Computed values

## monoclinic hafnium oxide, barium substituting for hafnium adjacent to a vacancy on the oxygen sublattice, charge -1, spin 1/2, on the O site with 3 Hf at a mean 2.08 Å, about C1 symmetry, nucleus: Hf with 6 O at 2.07 to 2.19 Å, with the most spin
HSE results
remark: hardly checked against measurements for such a metal; the orbital term is left out, and may be large; the isotropic part lacks core polarization
¹⁷⁷Hf principal hyperfine coupling constant (smallest in magnitude): 217 MHz
intermediate-magnitude principal value of the ¹⁷⁷Hf hyperfine tensor: 225 MHz
¹⁷⁷Hf principal hyperfine coupling constant (largest in magnitude): 267 MHz